crystal & symmetry & case & functional & result \\
\hline
orthorhombic holmium manganite & - & 300 K & r2SCAN+U & κ$_{L}$,a 4.8 W/(m·K); phonon thermal conductivity along b 5.9 W/(m·K); phonon thermal conductivity parallel to c 5.3 W/(m·K) \\
TlLuSe$_{2}$ & No. 166 & 600 K & r2SCAN+rVV10 & κ$_{L}$,a 0.79 W/(m·K); phonon thermal conductivity along b 0.79 W/(m·K); phonon thermal conductivity parallel to c 0.58 W/(m·K) \\
PtSiSb & No. 61 & 300 K & r2SCAN & phonon thermal conductivity 15 W/(m·K); lattice thermal conductivity κ$_{pure}$ of isotopically pure material 16 W/(m·K); polycrystalline lattice thermal conductivity (100 nm grain size) 7.1 W/(m·K); lattice heat diffusivity 8.0 mm²/s; C$_{V}$/V 1.94 MJ/(m³ K); heat-capacity-weighted anharmonic linewidth (% of frequency) 0.49 \\
Ca$_{3}$Si$_{9}$B$_{36}$C & No. 160 & mobile holes (h⁺) & HSE06+SOC & S at carrier concentration 1e+18 cm⁻³ and T = 600 K 653 μV K⁻¹; S at carrier concentration 1e+19 cm⁻³ and T = 600 K 455 μV K⁻¹; S at carrier concentration 1e+20 cm⁻³ and T = 600 K 259 μV K⁻¹; S at carrier concentration 1e+21 cm⁻³ and T = 600 K 82 μV K⁻¹ \\